Relaxed structures from a DFT study of Cd substituting for Al at the Σ9 (221)[1-10] symmetric tilt grain boundary in fcc Al; one Cd atom per 0.48 nm² of boundary, pulled along its normal at 0 K with the lateral lattice held, 80-site bicrystal 5.6 Å across at its narrowest with boundaries 14 Å apart

They can include metastable forms, forms that only their symmetry keeps from distorting, and reference structures, such as a clean host or a free molecule. Many lattices were held, and may come from another functional. Learned potentials proposed many of the starting structures, and made any amorphous part.

A periodic cell (78 Al and 2 Cd atoms), relaxed in r2SCAN with the lattice held, which leaves a compressive stress of 0.8 GPa along z:
80
Lattice="5.6408 0 0 2.8204 8.4612 0 0 0 27.4244" pbc="T T T"
Al 4.254 5.065 0.612
Al 7.017 5.066 0.612
Cd 2.816 7.412 1.04
Al 5.636 7.421 1.211
Al 1.416 1.469 1.785
Al 4.216 1.468 1.787
Al 2.816 3.741 2.567
Al 5.635 3.723 2.576
Al 4.233 6.081 3.267
Al 7.038 6.081 3.267
Al 2.816 0.005 3.82
Al 5.636 0.009 3.848
Al 1.407 2.329 4.541
Al 4.224 2.329 4.542
Al 2.816 4.68 5.223
Al 5.637 4.679 5.225
Al 4.228 7.054 5.858
Al 7.045 7.055 5.859
Al 2.817 0.939 6.511
Al 5.638 0.94 6.515
Al 1.406 3.285 7.2
Al 4.227 3.287 7.205
Al 2.82 5.631 7.857
Al 5.637 5.632 7.858
Al 4.228 8.008 8.49
Al 7.049 8.007 8.492
Al 2.821 1.896 9.174
Al 5.637 1.897 9.175
Al 1.408 4.216 9.867
Al 4.229 4.22 9.896
Al 2.828 6.606 10.448
Al 5.632 6.606 10.448
Al 1.41 0.503 11.14
Al 4.229 0.485 11.148
Al 2.83 2.756 11.931
Al 5.629 2.756 11.932
Al 4.229 5.267 12.503
Cd 7.049 5.276 12.669
Al 2.848 7.622 13.105
Al 5.611 7.623 13.104
Al 4.23 3.262 14.315
Al 1.41 3.174 14.361
Al 2.832 0.978 15.021
Al 5.628 0.979 15.02
Al 4.229 7.008 15.505
Al 7.049 7.019 15.519
Al 2.816 4.71 16.233
Al 5.642 4.709 16.232
Al 1.41 2.356 17.001
Al 4.231 2.367 16.986
Al 2.819 8.436 17.583
Al 5.639 8.436 17.583
Al 4.229 6.11 18.237
Al 7.05 6.112 18.241
Al 2.819 3.78 18.921
Al 5.64 3.78 18.918
Al 1.409 1.399 19.587
Al 4.23 1.402 19.579
Al 2.818 7.516 20.237
Al 5.638 7.516 20.237
Al 4.23 5.18 20.903
Al 7.05 5.179 20.903
Al 2.818 2.832 21.56
Al 5.638 2.835 21.553
Al 1.408 0.454 22.221
Al 4.229 0.454 22.219
Al 2.818 6.583 22.899
Al 5.639 6.585 22.904
Al 4.229 4.26 23.556
Al 7.048 4.259 23.557
Al 5.638 1.877 24.138
Al 2.817 1.866 24.153
Al 4.225 7.986 24.909
Al 7.051 7.985 24.908
Al 2.818 5.676 25.622
Al 5.638 5.687 25.636
Al 1.42 3.254 26.117
Al 4.215 3.255 26.116
Al 2.817 0.971 26.826
Al 5.637 1.061 26.78

A periodic cell (78 Al and 2 Cd atoms), relaxed in r2SCAN with the lattice held, which leaves a tensile stress of 2.7 GPa along z:
80
Lattice="5.6408 0 0 2.8204 8.4612 0 0 0 28.2472" pbc="T T T"
Al 4.255 5.021 0.627
Al 7.02 5.021 0.628
Cd 2.817 7.39 1.086
Al 5.637 7.399 1.306
Al 1.416 1.445 1.855
Al 4.22 1.444 1.856
Al 2.818 3.73 2.665
Al 5.638 3.716 2.671
Al 4.233 6.067 3.389
Al 7.044 6.066 3.388
Al 5.639 8.455 3.951
Al 8.459 8.456 3.981
Al 1.41 2.326 4.688
Al 4.226 2.326 4.69
Al 2.818 4.671 5.397
Al 5.639 4.673 5.394
Al 4.23 7.048 6.039
Al 7.046 7.049 6.037
Al 2.818 0.933 6.704
Al 5.64 0.934 6.708
Al 1.406 3.281 7.416
Al 4.229 3.283 7.42
Al 2.82 5.628 8.088
Al 5.637 5.629 8.085
Al 4.228 8.005 8.73
Al 7.049 8.006 8.727
Al 2.821 1.89 9.435
Al 5.637 1.89 9.438
Al 1.408 4.22 10.142
Al 4.228 4.222 10.174
Al 2.824 6.613 10.736
Al 5.634 6.611 10.734
Al 1.409 0.5 11.455
Al 4.228 0.486 11.461
Al 2.828 2.772 12.27
Al 5.63 2.77 12.272
Al 4.229 5.28 12.817
Cd 7.05 5.29 13.028
Al 2.847 7.658 13.499
Al 5.613 7.658 13.5
Al 4.23 3.283 14.735
Al 1.41 3.19 14.801
Al 2.834 0.981 15.512
Al 5.628 0.982 15.512
Al 4.23 7.013 15.983
Al 7.05 7.017 15.998
Al 2.819 4.707 16.743
Al 5.64 4.707 16.742
Al 1.41 2.362 17.528
Al 4.231 2.37 17.514
Al 2.82 8.435 18.122
Al 5.64 8.435 18.121
Al 4.23 6.105 18.798
Al 7.051 6.106 18.801
Al 2.819 3.777 19.505
Al 5.641 3.777 19.502
Al 1.41 1.398 20.174
Al 4.231 1.4 20.167
Al 2.819 7.513 20.841
Al 5.64 7.513 20.84
Al 4.231 5.176 21.531
Al 7.052 5.176 21.53
Al 2.819 2.828 22.204
Al 5.64 2.83 22.197
Al 1.409 0.451 22.869
Al 4.231 0.451 22.866
Al 2.82 6.583 23.571
Al 5.641 6.585 23.574
Al 4.232 4.255 24.249
Al 7.051 4.254 24.249
Al 5.64 1.865 24.843
Al 2.82 1.857 24.856
Al 4.23 7.982 25.631
Al 7.051 7.982 25.63
Al 2.82 5.673 26.376
Al 5.64 5.675 26.39
Al 1.423 3.246 26.856
Al 4.216 3.246 26.855
Al 2.819 0.944 27.639
Al 5.64 1.04 27.573

A periodic cell (78 Al and 2 Cd atoms), relaxed in r2SCAN with the lattice held, which leaves a tensile stress of 5.1 GPa along z:
80
Lattice="5.6408 0 0 2.8204 8.4612 0 0 0 29.0699" pbc="T T T"
Al 4.255 4.987 0.626
Al 7.023 4.985 0.628
Cd 2.819 7.374 1.138
Al 5.64 7.379 1.4
Al 1.418 1.426 1.925
Al 4.222 1.424 1.927
Al 2.82 3.728 2.744
Al 5.64 3.718 2.749
Al 4.232 6.059 3.516
Al 7.048 6.056 3.515
Al 2.819 8.454 4.117
Al 5.64 8.456 4.078
Al 1.411 2.334 4.823
Al 4.228 2.334 4.829
Al 2.819 4.669 5.572
Al 5.641 4.672 5.563
Al 4.232 7.052 6.22
Al 7.047 7.052 6.216
Al 2.818 0.941 6.891
Al 5.642 0.942 6.895
Al 1.407 3.282 7.638
Al 4.23 3.283 7.642
Al 2.822 5.634 8.318
Al 5.637 5.633 8.314
Al 4.229 8.014 8.969
Al 7.05 8.017 8.962
Al 2.821 1.891 9.705
Al 5.637 1.891 9.71
Al 7.049 4.232 10.416
Al 4.228 4.23 10.457
Al 2.822 6.631 11.018
Al 5.637 6.628 11.017
Al 1.409 0.507 11.785
Al 4.229 0.497 11.79
Al 2.828 2.8 12.608
Al 5.631 2.798 12.611
Al 4.23 5.307 13.134
Cd 7.051 5.312 13.388
Al 2.845 7.7 13.907
Al 5.613 7.7 13.909
Al 1.41 3.213 15.245
Al 4.23 3.308 15.155
Al 2.834 0.997 16.009
Al 5.628 0.997 16.01
Al 4.231 7.033 16.479
Al 7.05 7.03 16.495
Al 2.822 4.712 17.245
Al 5.637 4.713 17.245
Al 4.23 2.383 18.049
Al 1.41 2.377 18.061
Al 2.82 8.443 18.666
Al 5.639 8.442 18.665
Al 4.23 6.103 19.357
Al 7.051 6.103 19.36
Al 2.82 3.779 20.091
Al 5.642 3.779 20.089
Al 1.411 1.402 20.765
Al 4.232 1.403 20.758
Al 2.821 7.513 21.442
Al 5.641 7.512 21.441
Al 4.232 5.179 22.162
Al 7.054 5.178 22.161
Al 2.822 2.827 22.844
Al 5.642 2.828 22.838
Al 1.411 0.451 23.514
Al 4.234 0.45 23.511
Al 2.823 6.588 24.244
Al 5.644 6.588 24.246
Al 4.235 4.249 24.938
Al 7.054 4.248 24.937
Al 5.644 1.852 25.542
Al 2.823 1.847 25.553
Al 4.237 7.979 26.359
Al 7.052 7.979 26.359
Al 2.824 5.662 27.11
Al 5.643 5.658 27.125
Al 1.426 3.233 27.591
Al 4.219 3.233 27.593
Al 2.823 0.922 28.45
Al 5.644 1.017 28.359

A periodic cell (78 Al and 2 Cd atoms), relaxed in r2SCAN with the lattice held, which leaves a tensile stress of 6.9 GPa along z:
80
Lattice="5.6408 0 0 2.8204 8.4612 0 0 0 29.8926" pbc="T T T"
Al 4.254 4.941 0.603
Al 7.027 4.937 0.606
Cd 2.821 7.341 1.191
Al 5.642 7.329 1.504
Al 1.42 1.384 2.004
Al 4.222 1.379 2.007
Al 2.822 3.715 2.798
Al 5.64 3.709 2.804
Al 4.23 6.026 3.659
Al 7.053 6.022 3.659
Al 5.641 8.438 4.202
Al 2.82 8.434 4.257
Al 1.413 2.334 4.944
Al 4.229 2.334 4.952
Al 5.643 4.656 5.744
Al 2.82 4.652 5.761
Al 4.235 7.048 6.401
Al 7.048 7.048 6.397
Al 2.82 0.951 7.069
Al 5.643 0.951 7.069
Al 1.409 3.278 7.875
Al 4.233 3.278 7.876
Al 2.825 5.643 8.548
Al 5.639 5.642 8.544
Al 4.23 8.034 9.201
Al 7.054 8.038 9.184
Al 2.823 1.895 9.992
Al 5.64 1.895 10.001
Al 4.231 4.252 10.741
Al 7.052 4.256 10.688
Al 2.82 6.668 11.288
Al 5.642 6.665 11.284
Al 1.412 0.519 12.14
Al 4.231 0.514 12.144
Al 2.831 2.848 12.939
Al 5.632 2.844 12.941
Al 4.232 5.361 13.439
Cd 7.053 5.348 13.752
Al 5.62 7.749 14.341
Al 2.846 7.754 14.338
Al 4.231 3.336 15.569
Al 1.411 3.248 15.693
Al 2.835 1.026 16.517
Al 5.629 1.027 16.518
Al 4.232 7.071 16.994
Al 7.051 7.063 17.014
Al 2.827 4.726 17.736
Al 5.636 4.727 17.736
Al 1.411 2.407 18.602
Al 4.231 2.41 18.595
Al 0.001 0 19.213
Al 2.82 0 19.213
Al 4.232 6.106 19.908
Al 7.052 6.106 19.911
Al 2.821 3.789 20.685
Al 5.644 3.788 20.683
Al 4.232 1.406 21.35
Al 1.412 1.406 21.357
Al 2.822 7.509 22.036
Al 5.643 7.507 22.035
Al 4.233 5.18 22.801
Al 7.055 5.18 22.798
Al 2.824 2.821 23.485
Al 5.643 2.821 23.479
Al 4.235 0.439 24.149
Al 1.412 0.439 24.153
Al 2.824 6.583 24.925
Al 5.645 6.582 24.926
Al 1.414 4.226 25.621
Al 4.236 4.228 25.624
Al 2.824 1.817 26.24
Al 5.644 1.82 26.234
Al 4.241 7.961 27.099
Al 7.049 7.961 27.1
Al 2.824 5.626 27.821
Al 5.644 5.617 27.84
Al 1.427 3.201 28.318
Al 4.22 3.201 28.32
Al 5.645 0.98 29.14
Al 2.825 0.892 29.267

A periodic cell (78 Al and 2 Cd atoms), relaxed in r2SCAN with the lattice held, which leaves a tensile stress of 7.3 GPa along z:
80
Lattice="5.6408 0 0 2.8204 8.4612 0 0 0 30.7154" pbc="T T T"
Al 4.257 4.863 0.351
Al 7.038 4.861 0.354
Cd 2.827 7.127 1.354
Al 5.648 7.002 1.753
Al 1.433 1.148 1.993
Al 4.217 1.143 2.007
Al 2.826 3.602 2.544
Al 5.645 3.615 2.539
Al 4.231 5.706 3.96
Al 7.061 5.699 3.958
Al 2.827 8.267 4.328
Al 5.645 8.267 4.311
Al 1.414 2.33 4.759
Al 4.234 2.328 4.769
Al 5.644 4.458 6.143
Al 2.823 4.446 6.172
Al 4.235 6.995 6.571
Al 7.054 6.995 6.556
Al 2.824 1.055 6.98
Al 5.647 1.054 6.984
Al 1.412 3.174 8.367
Al 4.235 3.172 8.371
Al 2.825 5.694 8.795
Al 5.644 5.694 8.779
Al 4.235 8.232 9.208
Al 7.056 8.244 9.179
Al 2.825 1.901 10.582
Al 5.645 1.898 10.592
Al 4.234 4.422 11.039
Al 7.052 4.423 11.022
Al 2.819 6.991 11.392
Al 5.649 6.984 11.39
Al 1.415 0.614 12.812
Al 4.233 0.626 12.807
Al 2.842 3.086 13.344
Al 5.626 3.081 13.359
Al 4.232 5.689 13.596
Cd 7.053 5.564 13.995
Al 2.842 7.829 14.997
Al 5.623 7.826 15
Al 4.234 3.398 15.988
Al 1.413 3.349 16.06
Al 2.832 1.181 17.13
Al 5.636 1.179 17.132
Al 4.234 7.188 17.562
Al 7.053 7.183 17.579
Al 2.828 4.788 18.159
Al 5.64 4.787 18.159
Al 1.414 2.535 19.222
Al 4.234 2.534 19.224
Al 2.823 0.073 19.789
Al 5.645 0.074 19.791
Al 4.234 6.12 20.409
Al 7.055 6.12 20.412
Al 5.647 3.846 21.349
Al 2.824 3.847 21.351
Al 1.415 1.428 21.956
Al 4.235 1.427 21.953
Al 2.825 7.489 22.579
Al 5.646 7.489 22.578
Al 4.236 5.2 23.488
Al 7.057 5.199 23.486
Al 2.827 2.8 24.112
Al 5.647 2.799 24.11
Al 1.415 0.381 24.717
Al 4.238 0.38 24.714
Al 2.827 6.568 25.653
Al 5.648 6.569 25.656
Al 1.417 4.154 26.275
Al 4.239 4.154 26.276
Al 2.828 1.693 26.841
Al 5.648 1.693 26.844
Al 4.242 7.901 27.905
Al 7.054 7.901 27.906
Al 2.828 5.505 28.487
Al 5.647 5.5 28.504
Al 1.425 3.048 28.935
Al 4.229 3.047 28.937
Al 5.648 0.877 30.005
Al 2.827 0.828 30.078

A periodic cell (78 Al and 2 Cd atoms), relaxed in r2SCAN with the lattice held, which leaves a tensile stress of 7.8 GPa along z:
80
Lattice="5.6408 0 0 2.8204 8.4612 0 0 0 31.5381" pbc="T T T"
Al 4.251 4.612 0.278
Al 7.038 4.612 0.282
Cd 2.827 6.816 1.514
Al 5.649 6.613 1.971
Al 1.432 0.87 2.094
Al 4.215 0.864 2.103
Al 2.824 3.39 2.512
Al 5.643 3.422 2.512
Al 4.225 5.41 4.21
Al 7.062 5.408 4.205
Al 5.644 8.091 4.441
Al 2.826 8.111 4.453
Al 1.413 2.267 4.78
Al 4.233 2.26 4.785
Al 2.823 4.284 6.482
Al 5.644 4.296 6.452
Al 4.234 6.941 6.745
Al 7.055 6.936 6.73
Al 2.823 1.102 7.041
Al 5.646 1.113 7.045
Al 1.412 3.115 8.713
Al 4.235 3.126 8.717
Al 5.645 5.748 9.011
Al 2.824 5.753 9.028
Al 4.235 8.394 9.305
Al 7.056 8.405 9.275
Al 2.826 1.967 10.972
Al 5.646 1.961 10.977
Al 4.236 4.597 11.316
Al 7.054 4.578 11.305
Al 5.654 7.279 11.547
Al 2.817 7.281 11.552
Al 1.415 0.805 13.245
Al 4.234 0.837 13.245
Al 2.844 3.362 13.655
Al 5.627 3.357 13.663
Al 4.232 6.076 13.786
Cd 7.054 5.873 14.241
Al 2.841 8.076 15.476
Al 5.628 8.076 15.479
Al 1.416 3.477 16.272
Al 4.237 3.498 16.253
Al 2.83 1.488 17.717
Al 5.644 1.488 17.718
Al 4.238 7.425 17.991
Al 7.058 7.424 18.006
Al 2.83 4.914 18.374
Al 5.648 4.912 18.374
Al 1.416 2.831 19.895
Al 4.237 2.83 19.893
Al 2.826 0.223 20.29
Al 5.648 0.223 20.293
Al 4.237 6.109 20.682
Al 7.058 6.108 20.684
Al 2.826 4.027 22.148
Al 5.647 4.027 22.147
Al 1.414 1.477 22.524
Al 4.234 1.476 22.519
Al 2.824 7.389 22.928
Al 5.644 7.388 22.926
Al 4.233 5.301 24.37
Al 7.053 5.3 24.369
Al 2.822 2.752 24.778
Al 5.643 2.752 24.773
Al 1.41 0.201 25.15
Al 4.231 0.201 25.148
Al 2.819 6.581 26.611
Al 5.64 6.58 26.615
Al 1.408 4.005 27.004
Al 4.23 4.005 27.007
Al 2.82 1.398 27.403
Al 5.641 1.396 27.401
Al 4.229 7.776 28.922
Al 7.047 7.775 28.922
Al 2.819 5.265 29.289
Al 5.64 5.264 29.306
Al 1.413 2.739 29.578
Al 4.227 2.739 29.579
Al 2.821 0.728 31.043
Al 5.641 0.75 31.024

A periodic cell (78 Al and 2 Cd atoms), relaxed in r2SCAN with the lattice held, which leaves a tensile stress of 9.0 GPa along z:
80
Lattice="5.6408 0 0 2.8204 8.4612 0 0 0 32.3608" pbc="T T T"
Al 4.251 4.487 0.274
Al 7.04 4.487 0.28
Cd 2.826 6.713 1.534
Al 1.434 0.759 2.13
Al 4.216 0.755 2.145
Al 5.649 6.436 2.113
Al 2.825 3.295 2.578
Al 5.644 3.328 2.574
Al 4.223 5.301 4.389
Al 7.065 5.304 4.383
Al 5.642 8.02 4.553
Al 2.825 8.053 4.585
Al 1.413 2.224 4.889
Al 4.233 2.211 4.892
Al 2.823 4.23 6.706
Al 5.646 4.243 6.665
Al 4.235 6.915 6.929
Al 7.054 6.909 6.909
Al 2.822 1.104 7.192
Al 5.647 1.128 7.199
Al 1.412 3.101 8.972
Al 4.235 3.124 8.979
Al 5.644 5.774 9.242
Al 2.825 5.781 9.262
Al 4.231 8.445 9.506
Al 7.054 8.459 9.464
Al 2.824 2.016 11.278
Al 5.643 2.004 11.282
Al 7.053 4.636 11.586
Al 4.237 4.67 11.618
Al 2.813 7.385 11.787
Al 5.655 7.388 11.781
Al 1.415 0.898 13.596
Al 4.234 0.932 13.593
Al 2.843 3.473 14.024
Al 5.625 3.468 14.038
Al 4.23 6.252 14.058
Cd 7.053 5.972 14.646
Al 2.84 8.199 15.89
Al 5.629 8.201 15.897
Al 1.415 3.529 16.716
Al 4.237 3.51 16.702
Al 2.828 1.574 18.261
Al 5.647 1.572 18.259
Al 4.239 7.498 18.46
Al 7.059 7.495 18.493
Al 2.831 4.952 18.857
Al 5.648 4.95 18.855
Al 1.419 2.9 20.486
Al 4.24 2.896 20.482
Al 2.828 0.26 20.836
Al 5.65 0.261 20.84
Al 4.24 6.119 21.19
Al 7.06 6.117 21.192
Al 2.828 4.068 22.778
Al 5.648 4.07 22.777
Al 1.417 1.488 23.117
Al 4.238 1.487 23.109
Al 2.827 7.362 23.481
Al 5.648 7.36 23.479
Al 7.056 5.32 25.049
Al 4.235 5.323 25.052
Al 2.826 2.734 25.421
Al 5.646 2.733 25.415
Al 1.414 0.151 25.753
Al 4.234 0.153 25.752
Al 2.822 6.567 27.339
Al 5.642 6.564 27.34
Al 1.412 3.962 27.69
Al 4.235 3.963 27.695
Al 2.821 1.327 28.049
Al 5.642 1.321 28.045
Al 4.232 7.734 29.676
Al 7.049 7.732 29.674
Al 2.821 5.189 30.038
Al 5.641 5.186 30.07
Al 4.233 2.65 30.269
Al 1.413 2.651 30.271
Al 2.824 0.714 31.829
Al 5.645 0.696 31.816

A periodic cell (78 Al and 2 Cd atoms), relaxed in r2SCAN with the lattice held, which leaves a tensile stress of 9.5 GPa along z:
80
Lattice="5.6408 0 0 2.8204 8.4612 0 0 0 32.7722" pbc="T T T"
Al 4.247 4.431 0.281
Al 7.037 4.432 0.291
Cd 2.82 6.704 1.477
Al 1.433 0.725 2.161
Al 4.216 0.723 2.184
Al 5.644 6.379 2.171
Al 2.824 3.266 2.628
Al 5.642 3.303 2.622
Al 4.221 5.277 4.473
Al 7.066 5.282 4.467
Al 5.64 7.995 4.611
Al 2.823 8.041 4.667
Al 1.413 2.215 4.961
Al 4.233 2.201 4.965
Al 2.825 4.224 6.81
Al 5.649 4.236 6.76
Al 4.235 6.908 7.024
Al 7.053 6.901 6.999
Al 2.823 1.101 7.278
Al 5.648 1.129 7.286
Al 1.414 3.103 9.087
Al 4.239 3.131 9.096
Al 2.829 5.794 9.373
Al 5.647 5.787 9.35
Al 4.236 0.009 9.563
Al 4.233 8.459 9.614
Al 2.828 2.033 11.408
Al 5.648 2.017 11.411
Al 7.059 4.655 11.707
Al 4.243 4.701 11.76
Al 2.816 7.413 11.906
Al 5.661 7.419 11.901
Al 4.239 0.969 13.745
Al 1.42 0.931 13.752
Al 2.845 3.512 14.185
Al 5.629 3.511 14.208
Al 4.238 6.314 14.202
Cd 7.061 5.987 14.913
Al 2.846 8.262 16.081
Al 5.636 8.263 16.091
Al 4.242 3.515 16.927
Al 1.419 3.559 16.954
Al 2.831 1.611 18.528
Al 5.651 1.61 18.526
Al 4.243 7.537 18.691
Al 7.063 7.53 18.741
Al 2.836 4.977 19.107
Al 5.65 4.976 19.105
Al 1.422 2.93 20.775
Al 4.243 2.924 20.769
Al 2.83 0.278 21.108
Al 5.654 0.279 21.116
Al 4.243 6.131 21.456
Al 7.063 6.126 21.455
Al 2.829 4.088 23.085
Al 5.65 4.09 23.085
Al 1.421 1.498 23.413
Al 4.24 1.494 23.401
Al 2.83 7.359 23.765
Al 5.65 7.356 23.763
Al 4.235 5.33 25.383
Al 7.056 5.329 25.38
Al 2.828 2.73 25.742
Al 5.647 2.728 25.732
Al 1.416 0.135 26.061
Al 4.237 0.137 26.058
Al 2.824 6.561 27.69
Al 5.644 6.557 27.689
Al 1.413 3.946 28.028
Al 4.236 3.948 28.036
Al 2.824 1.302 28.375
Al 5.645 1.296 28.37
Al 4.238 7.713 30.041
Al 7.052 7.712 30.039
Al 2.825 5.159 30.403
Al 5.644 5.152 30.45
Al 1.416 2.619 30.618
Al 4.236 2.617 30.615
Al 2.826 0.715 32.218
Al 5.648 0.672 32.192

A periodic cell (78 Al and 2 Cd atoms), relaxed in r2SCAN with the lattice held, which leaves a tensile stress of 9.7 GPa along z:
80
Lattice="5.6408 0 0 2.8204 8.4612 0 0 0 32.9779" pbc="T T T"
Al 4.258 4.415 0.288
Al 7.047 4.421 0.301
Cd 2.836 6.715 1.433
Al 1.447 0.716 2.174
Al 4.231 0.713 2.218
Al 5.659 6.364 2.196
Al 5.654 3.297 2.645
Al 2.835 3.257 2.654
Al 4.232 5.271 4.512
Al 7.076 5.278 4.508
Al 5.649 7.985 4.642
Al 2.833 8.038 4.71
Al 1.423 2.215 4.998
Al 4.242 2.2 5.001
Al 5.658 4.234 6.803
Al 2.834 4.224 6.858
Al 7.061 6.899 7.043
Al 4.244 6.907 7.069
Al 2.829 1.101 7.32
Al 5.655 1.131 7.33
Al 1.42 3.105 9.139
Al 4.246 3.136 9.149
Al 2.836 5.798 9.425
Al 5.653 5.791 9.399
Al 4.242 0.012 9.61
Al 1.418 0.002 9.666
Al 2.833 2.037 11.468
Al 5.652 2.022 11.472
Al 4.248 4.713 11.827
Al 7.063 4.66 11.758
Al 2.819 7.42 11.962
Al 5.664 7.426 11.957
Al 1.421 0.939 13.825
Al 4.239 0.979 13.815
Al 2.844 3.525 14.248
Al 5.627 3.521 14.297
Al 4.236 6.333 14.275
Cd 7.059 5.978 15.055
Al 2.844 8.28 16.171
Al 5.634 8.283 16.183
Al 4.23 3.508 17.047
Al 1.407 3.567 17.087
Al 2.821 1.613 18.659
Al 5.642 1.613 18.657
Al 4.234 7.546 18.81
Al 7.054 7.537 18.879
Al 2.826 4.986 19.243
Al 5.638 4.983 19.239
Al 1.413 2.937 20.917
Al 4.233 2.93 20.911
Al 2.823 0.284 21.249
Al 5.647 0.286 21.258
Al 4.235 6.137 21.596
Al 7.055 6.131 21.596
Al 2.823 4.093 23.237
Al 5.644 4.097 23.236
Al 4.234 1.499 23.55
Al 1.414 1.502 23.562
Al 2.825 7.361 23.913
Al 5.645 7.359 23.911
Al 4.233 5.333 25.542
Al 7.053 5.331 25.54
Al 2.824 2.73 25.903
Al 5.644 2.728 25.891
Al 1.415 0.132 26.217
Al 4.235 0.136 26.216
Al 2.824 6.559 27.858
Al 5.644 6.553 27.858
Al 1.411 3.944 28.195
Al 4.236 3.945 28.205
Al 2.825 1.298 28.541
Al 5.645 1.292 28.536
Al 4.241 7.707 30.214
Al 7.054 7.705 30.21
Al 5.647 5.145 30.645
Al 2.827 5.153 30.577
Al 1.419 2.616 30.794
Al 4.239 2.615 30.792
Al 2.831 0.721 32.404
Al 5.654 0.665 32.367

A periodic cell (78 Al and 2 Cd atoms), relaxed in PBEsol with the lattice held, which leaves a compressive stress of 0.2 GPa along z:
80
Lattice="5.6798 0 0 2.8399 8.5197 0 0 0 27.614" pbc="T T T"
Al 4.286 5.077 0.631
Al 7.075 5.077 0.631
Cd 2.842 7.445 1.029
Al 5.681 7.456 1.165
Al 1.428 1.497 1.759
Al 4.25 1.495 1.759
Al 5.679 3.743 2.599
Al 2.84 3.762 2.59
Al 4.268 6.133 3.276
Al 7.092 6.132 3.276
Al 2.84 0.015 3.809
Al 5.679 0.019 3.84
Al 1.421 2.346 4.571
Al 4.256 2.346 4.572
Al 2.839 4.723 5.258
Al 5.679 4.721 5.26
Al 4.26 7.113 5.887
Al 7.096 7.114 5.888
Al 2.84 0.948 6.549
Al 5.679 0.95 6.553
Al 1.418 3.316 7.25
Al 4.259 3.318 7.254
Al 2.841 5.673 7.915
Al 5.678 5.673 7.915
Al 4.258 8.065 8.543
Al 7.099 8.063 8.545
Al 2.842 1.92 9.23
Al 5.677 1.92 9.231
Al 1.419 4.248 9.963
Al 4.258 4.251 9.993
Al 2.846 6.653 10.528
Al 5.67 6.652 10.528
Al 1.419 0.524 11.204
Al 4.258 0.505 11.212
Al 2.847 2.772 12.041
Al 5.669 2.771 12.042
Al 4.257 5.329 12.641
Cd 7.097 5.34 12.779
Al 2.863 7.708 13.171
Al 5.652 7.708 13.171
Al 4.257 3.305 14.424
Al 1.418 3.229 14.461
Al 2.849 1.001 15.093
Al 5.665 1.003 15.092
Al 4.257 7.045 15.571
Al 7.096 7.062 15.592
Al 2.834 4.754 16.337
Al 5.68 4.754 16.336
Al 1.417 2.375 17.112
Al 4.258 2.386 17.099
Al 2.838 8.491 17.68
Al 5.676 8.49 17.68
Al 4.257 6.155 18.355
Al 7.097 6.157 18.361
Al 2.837 3.805 19.049
Al 5.677 3.806 19.046
Al 1.419 1.406 19.715
Al 4.258 1.408 19.707
Al 2.837 7.568 20.37
Al 5.676 7.567 20.371
Al 4.259 5.213 21.046
Al 7.098 5.213 21.047
Al 2.838 2.853 21.709
Al 5.677 2.854 21.702
Al 1.418 0.455 22.371
Al 4.258 0.456 22.368
Al 2.838 6.623 23.056
Al 5.678 6.625 23.062
Al 4.26 4.29 23.738
Al 7.097 4.289 23.738
Al 2.837 1.876 24.318
Al 5.677 1.887 24.305
Al 4.255 8.026 25.08
Al 7.101 8.026 25.078
Al 2.84 5.719 25.825
Al 5.679 5.735 25.845
Al 1.43 3.258 26.328
Al 4.246 3.259 26.327
Al 2.838 0.955 26.991
Al 5.677 1.03 26.955

A periodic cell (78 Al and 2 Cd atoms), relaxed in PBEsol with the lattice held, which leaves a tensile stress of 2.8 GPa along z:
80
Lattice="5.6798 0 0 2.8399 8.5197 0 0 0 28.4424" pbc="T T T"
Al 4.28 5.019 0.659
Al 7.071 5.018 0.66
Cd 2.833 7.415 1.064
Al 5.674 7.431 1.247
Al 1.424 1.473 1.815
Al 4.25 1.471 1.817
Al 2.838 3.745 2.699
Al 5.677 3.73 2.705
Al 4.261 6.12 3.392
Al 7.091 6.118 3.391
Al 2.837 0.006 3.931
Al 5.676 0.007 3.965
Al 1.418 2.342 4.723
Al 4.253 2.343 4.725
Al 2.835 4.718 5.433
Al 5.676 4.72 5.431
Al 4.257 7.11 6.066
Al 7.093 7.111 6.064
Al 2.835 0.945 6.746
Al 5.676 0.947 6.749
Al 1.413 3.319 7.469
Al 4.255 3.32 7.472
Al 2.837 5.674 8.154
Al 5.672 5.675 8.152
Al 4.253 8.066 8.787
Al 7.094 8.067 8.785
Al 2.837 1.924 9.493
Al 5.671 1.923 9.495
Al 4.253 4.259 10.289
Al 7.094 4.259 10.254
Al 2.838 6.668 10.827
Al 5.668 6.666 10.826
Al 1.414 0.536 11.512
Al 4.252 0.521 11.519
Al 2.839 2.794 12.404
Al 5.666 2.792 12.406
Al 4.256 5.357 12.972
Cd 7.096 5.372 13.15
Al 2.858 7.769 13.559
Al 5.65 7.768 13.56
Al 1.413 3.265 14.908
Al 4.252 3.349 14.854
Al 2.845 1.019 15.583
Al 5.661 1.019 15.582
Al 4.252 7.059 16.028
Al 7.092 7.072 16.061
Al 2.832 4.767 16.856
Al 5.673 4.768 16.854
Al 1.413 2.393 17.641
Al 4.253 2.401 17.628
Al 2.834 8.5 18.217
Al 5.67 8.499 18.215
Al 4.252 6.161 18.919
Al 7.093 6.163 18.925
Al 2.832 3.812 19.641
Al 5.674 3.813 19.637
Al 1.414 1.414 20.306
Al 4.254 1.415 20.298
Al 2.833 7.573 20.979
Al 5.673 7.573 20.98
Al 4.255 5.22 21.682
Al 7.094 5.219 21.681
Al 2.834 2.858 22.363
Al 5.673 2.858 22.355
Al 1.413 0.459 23.023
Al 4.255 0.46 23.02
Al 2.834 6.629 23.736
Al 5.675 6.631 23.742
Al 4.257 4.294 24.446
Al 7.094 4.292 24.443
Al 2.835 1.871 25.033
Al 5.675 1.879 25.02
Al 4.255 8.024 25.808
Al 7.096 8.025 25.806
Al 2.836 5.72 26.601
Al 5.676 5.733 26.633
Al 1.428 3.253 27.076
Al 4.243 3.253 27.077
Al 2.836 0.924 27.808
Al 5.675 1.008 27.755
